* Li and Si co-doped wurtzite GaN (8.33% and 16.7% of cation sites, respectively), σ = 0, single SQS configuration, Ga36Si8Li4N48: r²SCAN+rVV10 average Born dynamical charge of N transverse to the c axis -2.59 e, mean Z*_zz of N (z ∥ c) -2.69 e
* Ca and Zr co-doped wurtzite GaN (25% and 25% of cation sites, respectively), σ = 0, single SQS configuration, Ga24Ca12Zr12N48: r²SCAN+rVV10 average Born dynamical charge of N transverse to the c axis -2.88 e, mean Z*_zz of N (z ∥ c) -3.01 e
* Ca and Ge co-doped wurtzite GaN (16.7% and 16.7% of cation sites, respectively), σ = 0, single SQS configuration, Ga32Ca8Ge8N48: r²SCAN+rVV10 average Born dynamical charge of N transverse to the c axis -2.68 e, mean Z*_zz of N (z ∥ c) -2.76 e
* wurtzite Al0.75Sc0.25N doped with 8.33% Gd on the cation sites, σ = 0, single SQS configuration, Al32Sc12Gd4N48: r²SCAN+rVV10 average Born dynamical charge of N transverse to the c axis -2.78 e, mean Z*_zz of N (z ∥ c) -2.93 e
* wurtzite AlN with Zn on 8.33% of the cation sites and Sn on 8.33% of the cation sites, stress-free, one quasi-random Al40Zn4Sn4N48 cell: r²SCAN+rVV10 average Born dynamical charge of N transverse to the c axis -2.55 e, mean Z*_zz of N (z ∥ c) -2.71 e
* Mg and Hf co-doped wurtzite GaN (12.5% and 12.5% of cation sites, respectively), σ = 0, single SQS configuration, Ga36Mg6Hf6N48: r²SCAN+rVV10 average Born dynamical charge of N transverse to the c axis -2.67 e, mean Z*_zz of N (z ∥ c) -2.85 e
* Ca and Ge co-doped wurtzite AlN (4.17% and 4.17% of cation sites, respectively), σ = 0, single SQS configuration, Al44Ca2Ge2N48: r²SCAN+rVV10 average Born dynamical charge of N transverse to the c axis -2.54 e, mean Z*_zz of N (z ∥ c) -2.69 e
* wurtzite GaN with Ca on 8.33% of the cation sites and Zr on 8.33% of the cation sites, (0001) film at -2% biaxial strain, one quasi-random Ga40Ca4Zr4N48 cell: r²SCAN+rVV10 average Born dynamical charge of N transverse to the c axis -2.71 e, mean Z*_zz of N (z ∥ c) -2.88 e
* wurtzite AlN with Zn on 16.7% of the cation sites and Hf on 16.7% of the cation sites, stress-free, one quasi-random Al32Zn8Hf8N48 cell: r²SCAN+rVV10 average Born dynamical charge of N transverse to the c axis -2.66 e, mean Z*_zz of N (z ∥ c) -2.85 e
* Ga and La co-doped wurtzite AlN (4.17% and 4.17% of cation sites, respectively), σ = 0, single SQS configuration, Al44Ga2La2N48: r²SCAN+rVV10 average Born dynamical charge of N transverse to the c axis -2.61 e, mean Z*_zz of N (z ∥ c) -2.75 e
* Be and Hf co-doped wurtzite AlN (4.17% and 4.17% of cation sites, respectively), σ = 0, single SQS configuration, Al44Be2Hf2N48: r²SCAN+rVV10 average Born dynamical charge of N transverse to the c axis -2.55 e, mean Z*_zz of N (z ∥ c) -2.72 e
* wurtzite Al0.75Sc0.25N doped with 8.33% Ga on the cation sites, (0001) film, +3% biaxial strain, one Al32Sc12Ga4N48 SQS: r²SCAN+rVV10 average Born dynamical charge of N transverse to the c axis -2.71 e, mean Z*_zz of N (z ∥ c) -2.95 e
* wurtzite GaN with Mg on 12.5% of the cation sites and Si on 12.5% of the cation sites, stress-free, one quasi-random Ga36Mg6Si6N48 cell: r²SCAN+rVV10 average Born dynamical charge of N transverse to the c axis -2.60 e, mean Z*_zz of N (z ∥ c) -2.72 e
* wurtzite Al0.75Sc0.25N doped with 16.7% Ga on the cation sites, (0001) film, +1% biaxial strain, one Al28Sc12Ga8N48 SQS: r²SCAN+rVV10 average Born dynamical charge of N transverse to the c axis -2.72 e, mean Z*_zz of N (z ∥ c) -2.89 e
* Be,O-codoped wurtzite Al0.75Sc0.25N with 8.33% of the cation sites occupied by Be and 8.33% of the anion sites by O, σ = 0, single SQS configuration, Al32Sc12Be4N44O4: r²SCAN+rVV10 average Born dynamical charge of N transverse to the c axis -2.66 e, mean Z*_zz of N (z ∥ c) -2.84 e, average Born dynamical charge of O transverse to the c axis -2.22 e, mean Z*_zz of O (z ∥ c) -2.39 e
* Zn and Ta co-doped wurtzite GaN (16.7% and 8.33% of cation sites, respectively), σ = 0, single SQS configuration, Ga36Zn8Ta4N48: r²SCAN+rVV10 average Born dynamical charge of N transverse to the c axis -2.66 e, mean Z*_zz of N (z ∥ c) -2.82 e